First-principles data

- rhombohedral P (phosphorus) [No. 166]: SCAN+rVV10 conduction-band effective mass 0.45 m₀; vs measured: P (black phosphorus, Cmce): electron mass 0.12 m_e (single crystal, cyclotron mass, field perpendicular to bc plane, 10.4 meV, cyclotron resonance)
- monoclinic Sc2In2As3F3 [No. 5]: GGA-PBEsol median photon energy hν for optical transitions 2.171 eV
- BaPtZn3 [Pm-3m]: SG4 density of electronic states g(E) within roughly 0.2 eV on either side of the Fermi level 0.494 states/eV per atom, modulus of rigidity (Hill average) 25.97 GPa, Young's modulus (Voigt–Reuss–Hill average) 69.48 GPa, elastic stiffness c11 187.5 GPa, elastic stiffness c12 13.27 GPa, elastic stiffness c44 7.87 GPa
- Cd3SSeTe [Imm2]: Stillinger-Weber (force field) modulus of rigidity (Hill average) 27.72 GPa, Young's modulus (Voigt–Reuss–Hill average) 70.27 GPa, ν_VRH 0.267, longitudinal sound velocity v_l (polycrystalline) 3.961 km/s, v_t (polycrystal) 2.232 km/s, Debye temperature from elastic constants 241.6 K
- B5PAs3Sb [R3m], -0.5% biaxial strain in the (0001) plane: GGA-PBEsol volume per atom 13.9 A^3/atom
- tetragonal Mg2GePbP4 [No. 82]: GGA-PBEsol volume per atom 24.0 A^3/atom
- monoclinic Ba2Sc2O5 [No. 12]: MACE-MPA-0 (machine-learned potential) modulus of rigidity (Hill average) 40.21 GPa, Young's modulus (Voigt–Reuss–Hill average) 102.4 GPa, ν_VRH 0.273, longitudinal sound velocity v_l (polycrystalline) 5.190 km/s, v_t (polycrystal) 2.901 km/s, Debye temperature from elastic constants 372.7 K
- orthorhombic VFe2C [No. 33], -1.5% uniaxial strain along [100]: GGA-PBEsol d_max from C to its first coordination shell 2.411 Å, strain averaged over the two transverse directions 0.550 %
- cubic Rb2TlAuH6 [No. 225]: PET-MAD-S 1.6 (machine-learned potential) wavenumber of the lowest-lying optical phonon at the Brillouin zone centre (negative if imaginary) 80.70 cm-1
- monoclinic Cs2UO2I4 [No. 12]: BEEF-vdW modulus of rigidity (Hill average) 2.15 GPa, Young's modulus (Voigt–Reuss–Hill average) 5.94 GPa, ν_VRH 0.385, longitudinal sound velocity v_l (polycrystalline) 1.604 km/s, v_t (polycrystal) 0.695 km/s
- monoclinic ScHf2VC4 [No. 10], -3% biaxial strain in the (010) plane: mBEEF density of electronic states g(E) within roughly 0.2 eV on either side of the Fermi level 0.171 states/eV per atom
- V2InN [P63/mmc], on the lattice of Ti2InN: HSE06 calculated band-gap energy 0.00 eV
- orthorhombic MnFe2PdNi2 [No. 47], at 3 GPa: PET-OMat-S (machine-learned potential) volume per atom 11.5 A^3/atom
- rhombohedral CaS2C2O6F6 [No. 148]: HSE06+D3(BJ) calculated minimum vertical band gap 8.790 eV
- tetragonal Tl2NbSCl5 [No. 107]: GGA-PBEsol hole effective mass (harmonic mean over directions) 0.641 m₀
- monoclinic Ba2LaNbO6 [No. 12], +4.5% shear strain between [010] and [100]: HSE06+BSE (remark: doubtful) electron–hole binding energy of the lowest direct excitonic state 0.647 eV, excitation energy of the lowest-lying bright excitonic state 4.289 eV, n(589 nm) with excitonic effects 2.233